First-principles data

Crystal, Space group, System, Functional, Remark, Result
monoclinic hafnium oxide, P21/c, "Ru_Hf, net spin 2 μB at charge 0 and 1 μB at charge -1", DD-r2SCAN, "the host also self-traps holes; from an extrapolated curve; such barriers missed their lab check, and real ones can be far lower", classical capture barrier from the configuration-coordinate curves (hole capture at charge -1) 1.57 eV
rock-salt-structured MgO with Mg-site Ba substitution (4 in 16 f.u.), -, "one quasi-random cell, stress-free, space group P1, pseudocubic axes a ≤ b ≤ c", r2SCAN+rVV10, not checked against measurements; the rock-salt cell is probably only metastable; the rock-salt cell is partly reconstructed; includes local shifts around the defects, mean polar displacement of Mg along a 0.011 Å; mean polar displacement of Mg along b 0.179 Å; mean polar displacement of Mg along c 0.141 Å; ionic polarization from formal charges 27.8 μC/cm²
HfF4 on the (0001) face of β-Si3N4 with surface densities of 6.0 nm⁻² F and 6.0 nm⁻² NH, -, "coverage 0.67 per nm², intact", r2SCAN+rVV10, -, net Bader charge on the adsorbate -0.02 e; vacuum level shift on adsorption 0.44 eV
gallium nitride (GaN), -, "V_Ga-H_i, charge +1, spin 3/2, about Cs symmetry, nucleus: H with 1 N at 1.02 Å, part of the defect, 2.7 Å from the atom with the most spin", HSE06, a state with opposed spins is lower; the ground state is unsure, principal ¹H hyperfine value (smallest in size) -1.55 MHz; principal ¹H hyperfine value (middle in size) -1.59 MHz; principal ¹H hyperfine value (largest in size) 3.36 MHz
amorphous oxide with a metal composition of In:Ga:Zn = 2:1:3, -, "O atom (bonded to 1 In and 3 Zn at 1.95 to 2.19 Å), defect-free, quenched sample 2", r²SCAN, such values missed their lab check; a learned potential made the glass, quadrupole coupling C_Q of ¹⁷O -1.19 MHz; field-gradient asymmetry η 0.68
aqueous [Fe(C2H4NO2)(OH)(H2O)3]⁺, -, "octahedral, sextet, ligand bound by 1 amine N and 1 carboxyl O; ligand, in any protonation state: glycinate", B3LYP-D4/C-PCM with no outer waters, -, highest harmonic wavenumber 3816 cm-1
"Si(OSiH3)2(OH)-OSiH3 + NH4⁺/F⁻ (aqueous Si–O cleavage, SiO2 cluster model)", -, "3 further explicit waters, etchant at 1 mol/L, its parts already together, associative path", ωB97M-V/C-PCM//B3LYP-D4, this method missed its lab check; the change with temperature is unreliable, "log10 of the Eyring rate per bond in s⁻¹ (80 °C, 1 mol/L of preassociated etchant) 0.9"
a-InGaZnO4, -, "In atom (neighbours O at 2.07, 2.10, 2.13, 2.20, 2.28 and 2.62 Å; nearest metal Zn at 3.02 Å; 5.27 Å from the defect) at an O vacancy (charge +1; the missing O was bonded to 1 In, 1 Ga and 1 Zn; nearest metals Zn at 1.9 Å, Ga at 2.0 Å, In at 2.6 Å, Ga at 2.6 Å and In at 2.9 Å)", r²SCAN, a learned potential made the glass; it may ionize in a larger cell; this form is never the stable one in HSE06, net s spin on the atom (in its PAW sphere) 0.005 electrons; net p spin on the atom (in its PAW sphere) 0.002 electrons; net d spin on the atom (in its PAW sphere) 0.001 electrons